Simulation summary

HSE06-D3(BJ)//r2SCAN+rVV10 with a CCSD(T) cluster correction predicts that the etch step (*O)3Si(OCH3) + HF(g) + H2O(g) → (*O)3SiF + CH3OH(g) + H2O(g) (HF replacing OCH3, with H2O as the proton's relay) on α-cristobalite SiO2(101) surface with 4.9 OCH3 groups per nm² (in-plane cell area of 1.63 nm²) (remark: not checked against measurements) has an E(slab with both reactants co-adsorbed) − E(slab) − ΣE(isolated molecules) of -1.00 eV, an energy of the separated products relative to the separated reactants of -0.13 eV, a reaction energy before product desorption (relative to isolated reactants) of -0.23 eV and a desorption energy E_des of both gas-phase products of 0.11 eV.

r2SCAN+rVV10 predicts that the etch step (*N)SiF3 + HF(g) + H2O(g) → *NH + H2O(g) + SiF4(g) (HF breaking the last Si-N back bond, with H2O as the proton's relay; once the site has reacted with 2 HF; the site also has a dative bond) on β-Si3N4(0001) with 6.0 NH2 and 6.0 NH per nm² (1.50 nm² cell) (remark: not checked against measurements; a proton is already shared or passed in the adsorbed state; the reference surface relaxed to a lower form) has an initial-state coadsorption energy E_coads for both molecules (negative values indicate binding) of -1.58 eV.